Calculated properties

crystal & space group & method & result \\
\hline
orthorhombic O1 Pd1 Zr3 & No. 63 & DFT (r2SCAN) & O-site V$_{zz}$ -0.86 ×10²¹ V/m²; EFG asymmetry parameter η at the O site 0.22; absolute value of eQV_zz/h at the oxygen nucleus 0.535 MHz; position of the highest-frequency peak in the oxygen NQR spectrum 0.159 MHz \\
orthorhombic Al1 Ba2 Sb1 Se5 & No. 36 & r2SCAN+rVV10 & Al-site V$_{zz}$ -1.19 ×10²¹ V/m²; EFG asymmetry parameter η at the Al site 0.52; absolute value of eQV_zz/h at the aluminum nucleus 4.21 MHz; position of the highest-frequency peak in the aluminum NQR spectrum 1.21 MHz; Sb-site V$_{zz}$ -13.4 ×10²¹ V/m²; EFG asymmetry parameter η at the Sb site 0.02 \\